Calculated properties

The initial uptake of MoO2Cl2 after the inhibitor butanethiol (100 Pa; a full layer wherever it stays) on natively oxidised tungsten (modelled by amorphous WO3 with 4.1 OH per square nanometre) against amorphous HfO2 with 6.7 OH per square nanometre (precursor pressure of 10 Pa) was studied in transition-state theory on optB88-vdW//r2SCAN+rVV10 (no better than guessing on published processes) (remark: r2SCAN+rVV10 missed its lab check on sticking probabilities; first steps on ideal surfaces, not a film's selectivity; one patch of a glass that a learned potential made; the limits are for a further step that takes 1 s or no time; this approach missed its lab check on selectivity; uptake on oxidised W is rough), where its lower limit of log10 of the uptake rate on oxidized W over that on HfO2 at 250 °C equals -2.3 and its log10 of the oxidized-W/HfO2 uptake rate ratio, upper limit, at 250 °C equals 2.6.